Simulation summary

r2SCAN+U gives TaMoO4 in Cmmm a mean Bader effective charge QB of Ta of 3.04 e, a mean Bader effective charge QB of Mo of 2.05 e and a mean Bader effective charge QB of O of -1.27 e.
r²SCAN predicts that orthorhombic Ti-Co-Rh compound Ti₆Co₅Rh in #71 has a magnetic moment per atom of 0.44 Bohr magnetons per atom.
r²SCAN gives orthorhombic calcium palladium silicide (CaPdSi₂) in #71 an average QTAIM atomic volume of Ca of 13.0 Å^3, an average QTAIM atomic volume of Pd of 21.6 Å^3 and an average QTAIM atomic volume of Si of 19.3 Å^3.
HSE predicts that Ag2Al2SnS6 in C2/m has a calculated electronic band gap of 2.43 eV.
r2SCAN+U+rVV10 gives trigonal lithium thallium manganese bromide (LiTlMnBr₆) in #149 a modulus of the Mn atomic spin moment with SO coupling of 4.51 Bohr magnetons.
r²SCAN gives hexagonal Ti₄C₂SbAs in #187 a bulk modulus K of 161 GPa.
r2SCAN+U+rVV10 gives tetragonal cesium copper mercury chloride (Cs₂CuHgCl₆) in #139 a minimum Cu–Cl interatomic distance of 2.29 angstrom, a minimum Hg–Cl interatomic distance of 2.37 angstrom and a minimum Cs–Cl interatomic distance of 3.66 angstrom.
r2SCAN+rVV10 predicts that CdSnSbP in Cc has an electron effective mass for density of states calculations of 0.038 m_0, an effective density of states at the conduction band edge at 300 K of 1.9e+17 per cm³, an energy separation between the two lowest conduction bands of 0.94 eV, a hole effective mass of 0.25 m_0, an effective hole mass for density of states calculations of 0.32 m_0 and an effective DOS Nv (T = 300 K) of 4.6e+18 per cm³.